Simulation summary

According to CCSD(T)//ωB97X-D3(BJ), electron-attachment-induced dissociation of gaseous CuO into Cu⁻ and a neutral oxygen atom (remark: not checked against measurements) has a thermochemical threshold energy at 0 K of 1.60 eV.
According to r²SCAN-D4//ωB97X-D3(BJ), the gas-phase dissociative ionization e⁻ + HfMe(OMe) → Hf(OMe)⁺ + CH3 + 2 e⁻ (remark: not checked against measurements) has a thermochemical threshold energy at 0 K of 8.74 eV.
According to CCSD(T)//ωB97X-D3(BJ), electron attachment to an isolated IrCl2(NH2) molecule with dissociation into neutral IrCl2 and the NH2⁻ anion (remark: not checked against measurements) has a thermochemical threshold energy at 0 K of 2.00 eV.
According to PBE0-D3(BJ)//ωB97X-D3(BJ), the gas-phase dissociative ionization e⁻ + NbO2(OH) → NbO2⁺ + OH + 2 e⁻ (remark: not checked against measurements) has a thermochemical threshold energy at 0 K of 12.70 eV.
At the B2GP-PLYP-D3(BJ)//ωB97X-D3(BJ) level, the Fe(CO)4 + Cl⁻ channel of DEA to gaseous FeCl(CO)4 (remark: not checked against measurements; a ground state's spin is unsure; spin-contaminated) shows a thermochemical threshold energy at 0 K of -0.36 eV.
According to ωB97M-V//ωB97X-D3(BJ), the gas-phase ion-pair formation e⁻ + Ru(C6H6)(cod) → Ru(cod)⁻ + C6H6⁺ + e⁻ (cod: 1,5-cyclooctadiene) (remark: not checked against measurements) has a thermochemical threshold energy at 0 K of 11.56 eV.
According to B2GP-PLYP-D3(BJ)//ωB97X-D3(BJ), the gas-phase dissociative ionization e⁻ + BH2(SMe) → BH2⁺ + SMe + 2 e⁻ (remark: not checked against measurements) has a thermochemical threshold energy at 0 K of 12.88 eV.
According to PBE0-D3(BJ)//ωB97X-D3(BJ), dissociative ionization of gaseous TaCl4(OAc) to TaCl4⁺ + OAc + 2e⁻ by electron impact (remark: not checked against measurements) has a thermochemical threshold energy at 0 K of 11.26 eV.
According to B2GP-PLYP-D3(BJ)//ωB97X-D3(BJ), the gas-phase dissociative ionization e⁻ + BMe3 → BMe2 + CH3⁺ + 2 e⁻ (remark: not checked against measurements) has a thermochemical threshold energy at 0 K of 14.09 eV.
At the B2GP-PLYP-D3(BJ)//ωB97X-D3(BJ) level, the gas-phase dissociative electron attachment e⁻ + Ge(NHMe)(NEtMe) → Ge(NEtMe)⁻ + NHMe (remark: not checked against measurements; a ground state's spin is unsure) shows a thermochemical threshold energy at 0 K of 3.04 eV.
At the CCSD(T)//ωB97X-D3(BJ) level, the gas-phase dissociative electron attachment e⁻ + MgMe → Mg + CH3⁻ (remark: not checked against measurements) shows a thermochemical threshold energy at 0 K of 0.96 eV.
According to r²SCAN-D4//ωB97X-D3(BJ), the gas-phase dissociative ionization e⁻ + SnMe3(SiH3) → SnMe2(SiH3)⁺ + CH3 + 2 e⁻ (remark: not checked against measurements) has a thermochemical threshold energy at 0 K of 9.14 eV.
At the r²SCAN-D4//ωB97X-D3(BJ) level, the gas-phase ion-pair formation e⁻ + MoMeF → MoMe⁺ + F⁻ + e⁻ (remark: not checked against measurements) shows a thermochemical threshold energy at 0 K of 9.45 eV.
According to ωB97M-V//ωB97X-D3(BJ), the gas-phase ion-pair formation e⁻ + TiCpBr3 → TiCpBr2⁺ + Br⁻ + e⁻ (remark: not checked against measurements) has a thermochemical threshold energy at 0 K of 7.25 eV.
At the r²SCAN-D4//ωB97X-D3(BJ) level, dissociative electron attachment to gas-phase Si(SiCl3)Cl yielding Si(SiCl3)⁻ + Cl (remark: not checked against measurements) shows a thermochemical threshold energy at 0 K of 1.56 eV.
According to B2GP-PLYP-D3(BJ)//ωB97X-D3(BJ), the gas-phase dissociative electron attachment e⁻ + GaMe2(SiCl3) → GaMe2 + SiCl3⁻ (remark: not checked against measurements) has a thermochemical threshold energy at 0 K of 0.30 eV.
At the PBE0-D3(BJ)//ωB97X-D3(BJ) level, the gas-phase ion-pair formation e⁻ + ZnCl(OH) → ZnCl⁺ + OH⁻ + e⁻ (remark: not checked against measurements) shows a thermochemical threshold energy at 0 K of 11.36 eV.
According to B2GP-PLYP-D3(BJ)//ωB97X-D3(BJ), the gas-phase dissociative ionization e⁻ + HfCpCl2 → HfCpCl⁺ + Cl + 2 e⁻ (remark: not checked against measurements) has a thermochemical threshold energy at 0 K of 11.75 eV.
According to B2GP-PLYP-D3(BJ)//ωB97X-D3(BJ), the gas-phase dissociative electron attachment e⁻ + TiCl3(NH2) → TiCl2(NH2) + Cl⁻ (remark: not checked against measurements) has a thermochemical threshold energy at 0 K of 0.63 eV.
At the r²SCAN-D4//ωB97X-D3(BJ) level, electron-impact ion-pair formation from gas-phase SeO(OH)2 yielding SeO(OH)⁺ and OH⁻ (remark: not checked against measurements) shows a thermochemical threshold energy at 0 K of 10.20 eV.
According to PBE0-D3(BJ)//ωB97X-D3(BJ), gas-phase PH3⁺ formation via e⁻ + SnF4(PH3) → SnF4 + PH3⁺ + 2e⁻ (remark: not checked against measurements) has a thermochemical threshold energy at 0 K of 10.33 eV.
At the CCSD(T)//ωB97X-D3(BJ) level, the gas-phase dissociative electron attachment e⁻ + GeH3(iBu) → GeH3⁻ + iBu (remark: not checked against measurements) shows a thermochemical threshold energy at 0 K of 1.63 eV.
According to CCSD(T)//ωB97X-D3(BJ), the gas-phase ion-pair formation e⁻ + ReMe → Re⁺ + CH3⁻ + e⁻ (remark: not checked against measurements) has a thermochemical threshold energy at 0 K of 9.58 eV.
At the ωB97M-V//ωB97X-D3(BJ) level, the gas-phase dissociative ionization e⁻ + MeSO3H → CH3SO3⁺ (rearranged) + H + 2 e⁻ (parent molecule: methanesulfonic acid) (remark: not checked against measurements) shows a thermochemical threshold energy at 0 K of 13.17 eV.
According to B2GP-PLYP-D3(BJ)//ωB97X-D3(BJ), the gas-phase dissociative electron attachment e⁻ + WH2Cl → WH2⁻ + Cl (remark: not checked against measurements) has a thermochemical threshold energy at 0 K of 3.89 eV.
At the r²SCAN-D4//ωB97X-D3(BJ) level, the gas-phase dissociative electron attachment e⁻ + WCpH2 → WCpH + H⁻ (remark: not checked against measurements; a ground state's spin is unsure) shows a thermochemical threshold energy at 0 K of 2.32 eV.
At the CCSD(T)//ωB97X-D3(BJ) level, dissociative electron ionisation of an isolated SiO(OH) molecule giving neutral Si(OH), O⁺ and 2 outgoing electrons (remark: not checked against measurements) shows a thermochemical threshold energy at 0 K of 19.16 eV.
At the PBE0-D3(BJ)//ωB97X-D3(BJ) level, the gas-phase ion-pair formation e⁻ + SiClBrI → SiClBr⁺ + I⁻ + e⁻ (remark: not checked against measurements) shows a thermochemical threshold energy at 0 K of 7.95 eV.
According to B2GP-PLYP-D3(BJ)//ωB97X-D3(BJ), the gas-phase ion-pair formation e⁻ + SiMe3(SMe) → SiMe2(SMe)⁺ + CH3⁻ + e⁻ (remark: not checked against measurements) has a thermochemical threshold energy at 0 K of 9.80 eV.
According to PBE0-D3(BJ)//ωB97X-D3(BJ), electron attachment to an isolated Ir(OH)2 molecule with dissociation into neutral Ir(OH) and the OH⁻ anion (remark: not checked against measurements; a ground state's spin is unsure) has a thermochemical threshold energy at 0 K of 2.36 eV.
At the PBE0-D3(BJ)//ωB97X-D3(BJ) level, the SiClBr2 + H⁻ channel of DEA to gaseous SiHClBr2 (remark: not checked against measurements) shows a thermochemical threshold energy at 0 K of 2.99 eV.
According to CCSD(T)//ωB97X-D3(BJ), the gas-phase dissociative ionization e⁻ + SiHClBr2 → SiClBr2⁺ + H + 2 e⁻ (remark: not checked against measurements) has a thermochemical threshold energy at 0 K of 11.47 eV.